Computed values

Compound  Space group  System  Theory  Remark  Conduction-band effective mass [m_e]
CsAsF4  No. 5  -  SCAN+rVV10  -  1.37
TaF3Br  C2/m  -  rVV10  doubtful  4.70
Al8C2S7O  No. 8  -  r2SCAN  -  0.34
chalcopyrite CdSiAs2  No. 122  -  HSE06  -  0.08
ZrSnPtS6  P-31c  -  optB88-vdW  -  1.55
scheelite-type CaMoO4  I41/a  +6.75% shear strain between [110] and [001]  HSE06  -  2.41
LiAgBa2Te2F2  No. 115  -  PBEsol  -  0.30
Pb2HgS2Br2  C2/m  -  rev-vdW-DF2  -  0.45
Al7P6Sb  Cm  +1.5% uniaxial strain along [010]  BEEF-vdW  -  0.36
Mg2MoO5  Cmcm  -  PBEsol  -  1.34
BaSF6  C2  -  PBEsol  -  2.16
SrPbHf2O6  No. 44  -  PBEsol  -  0.47
MgSiS3  C2/c  -  r²SCAN+rVV10  -  0.42
C5FeO5  No. 15  -  r²SCAN+D3(BJ)  -  3.87
CO2  No. 62  at 1.5 GPa  r²SCAN+D3(BJ)  -  0.86
CH7In3O  No. 2  -  MGGAC  -  0.70
C7H7NO2S4  No. 14  at 2 GPa  r²SCAN+D3(BJ)  doubtful  3.27
ordered Mg0.5Zn0.5Se  No. 160  +1.6% (10-10) biaxial strain  LDA  -  0.12
MgCuAgI4  No. 40  -  GFN1-xTB (tight binding)  -  0.43
GaAl2As3  No. 156  -  r²SCAN+D3(BJ)  doubtful  0.11
Bi7O5F11  No. 5  -  r2SCAN  -  0.98
AgC2N3  No. 62  +3% (001) biaxial strain  PBEsol  doubtful  0.65
ScY2AlGaN5  No. 8  -  r2SCAN  -  1.01
In2Si2O7  No. 11  -0.75% [100] uniaxial strain  PBEsol  -  0.32
CsH  No. 221  biaxially strained by +3% in the (111) plane, cell otherwise fixed  WC  doubtful  0.37
MgY2SiN4  I-42m  -  HSE06  -  0.30
Cu2GaAlO4  No. 164  -0.8% (0001) biaxial strain  revTPSS  -  0.53
C4H5BrN2O  No. 2  at 2 GPa  optB88-vdW  doubtful  2.69
Zn6S2Te3Se  No. 1  at 4 GPa  BEEF-vdW  -  0.13
MgTl2CdF6  No. 123  at 12 GPa  GAM  -  0.45
CIn4Cl6O  No. 160  -  HSE06+D3  -  1.30
Mg4Mo3WN8  Imm2  -2% biaxial strain in the (001) plane  PBEsol  -  0.57